Ta-Nb-Ru compound Ta2NbRu [P4/mmm, No. 123] | LDA | atomic volume 16.0 Å³/atom
B3As2Sb [I-4m2, No. 119], under biaxial strain of +2% in the (001) plane | MS2 | atomic volume 15.4 Å³/atom
CsTlCu2Cl4 (cesium thallium copper chloride) [I222, No. 23] | HSE06 | atomic volume 33.0 Å³/atom
MgZnSe2 [Cm] | WC | atomic volume 25.0 Å³/atom
Mo-Ni compound MoNi5 [Cmmm, No. 65] | OFR2 | atomic volume 11.1 Å³/atom
Ga6P2As3Sb [P-4m2], +3% biaxial strain in the (001) plane | r2SCAN | atomic volume 23.6 Å³/atom
Hf4CuC2S [P-6m2] | r2SCAN | atomic volume 15.1 Å³/atom
K-Na-Cd-Sn compound KNaCdSn [F-43m, No. 216] | r²SCAN+D3(BJ) | atomic volume 26.1 Å³/atom